Calculated properties

Crystal & Symmetry & Case & Method & ε$_{⊥}$ (normal to the (001) plane) [%] \\
\hline
Ta$_{2}$Se & P4/nmm & biaxial ε$_{∥}$ = -2%, (001) plane & r2SCAN+D3(BJ) & 1.890 \\
CuZr$_{2}$Sb$_{3}$ & P-4m2 & biaxial ε$_{∥}$ = +1%, (001) plane & GGA-PBEsol & -0.859 \\
KV$_{2}$S$_{2}$O & P4/mmm & biaxial ε$_{∥}$ = -0.8%, (001) plane & GGA-PBEsol & 0.483 \\
CaLaSe$_{2}$ & P4/mmm & biaxial ε$_{∥}$ = +0.75%, (001) plane & r²SCAN & -0.197 \\
Mo$_{2}$VSi$_{2}$ & P4/mbm & biaxial ε$_{∥}$ = +2.4%, (001) plane & r²SCAN & -2.186 \\
Mo$_{2}$Al$_{3}$ & I4/mmm & biaxial ε$_{∥}$ = +2.4%, (001) plane & r²SCAN & -1.774 \\
CaMnSb$_{2}$ & P4/nmm & biaxial ε$_{∥}$ = +3%, (001) plane & r²SCAN & -2.064 \\
RuPd$_{3}$Ge$_{2}$Si$_{2}$ & P4mm & biaxial ε$_{∥}$ = +0.75%, (001) plane & GGA-PBEsol & -0.685 \\
Pb$_{4}$HgTe$_{5}$ & I4/mmm & biaxial ε$_{∥}$ = -1%, (001) plane & r²SCAN & 0.343 \\
HfTiIr$_{4}$Zn$_{2}$ & I-4m2 & biaxial ε$_{∥}$ = -0.8%, (001) plane & r²SCAN & 1.513 \\
HfTi$_{5}$Sn$_{4}$ & P4/m & biaxial ε$_{∥}$ = -0.75%, (001) plane & r²SCAN & 0.925 \\
CrCoPt$_{6}$ & P4mm & biaxial ε$_{∥}$ = -2%, (001) plane & r²SCAN & 2.192 \\